Crystal & Case & Theory & Remark & Result \\
\hline
amorphous TiO$_{2}$ at 4.1 OH per nm² with surface O-MoOF$_{3}$* formed via O-H* + MoOF$_{4}$ → O-MoOF$_{3}$* + HF & reaction MoOF3* + H2 → MoHF3(OH)*, cell footprint 1.46 nm² & HSE06-D3(BJ)//r²SCAN+rVV10 & not checked against measurements; one patch of a glass that a learned potential made; the reference surface relaxed to a lower form & activation barrier (from the adsorbed state) 1.79 eV; transition-state energy (relative to the separated reactants) 1.64 eV; reaction energy (from the separated reactants to the adsorbed products) 0.82 eV \\
Rh(111) surface with adsorbed Rh(CF$_{3}$C(O)CC(CF$_{3}$)O) & - & rev-vdW-DF2 & - & longest C-F bond length within the adsorbate 1.37 Å \\